Simulation summary

crystal & symmetry & system & theory & remark & result \\
\hline
Pt7Cu5 & P3m1, No. 156 & on the lattice of Cu5Co7 & DFT (r2SCAN) & - & N(E) within ~0.4 eV of E_F 0.516 states/eV per atom \\
V3NbGe8 & Immm, No. 71 & - & DFT (PBEsol) & - & N(E) within ~0.4 eV of E_F 0.444 states/eV per atom \\
PtNi3Co2Si6 & Pm, No. 6 & - & DFT (PBEsol) & - & N(E) within ~0.4 eV of E_F 0.277 states/eV per atom \\
Ru4YSi6 & I-42m, No. 121 & - & MS0 & - & N(E) within ~0.4 eV of E_F 0.370 states/eV per atom \\
Hf3Zr2TiCu6 & Cmm2 & on the lattice of Hf3Zr2TiAg6 & DFT (r2SCAN) & - & N(E) within ~0.4 eV of E_F 0.613 states/eV per atom \\
AgAu3O4 & P-1 & P-1 order with 46% unlike pairs & DFT (r2SCAN) & - & N(E) within ~0.4 eV of E_F 0.254 states/eV per atom \\
VSe5 & Cmcm, No. 63 & spins ferromagnetic & vdW-DF-cx & doubtful & N(E) within ~0.4 eV of E_F 0.273 states/eV per atom \\
VCr3MgTe8 & R3m, No. 160 & - & DFT (PBEsol) & - & N(E) within ~0.4 eV of E_F 0.415 states/eV per atom; spin polarization P close to the Fermi level 26.44 %; largest single-site spin moment (m_max) 2.836 μ_B \\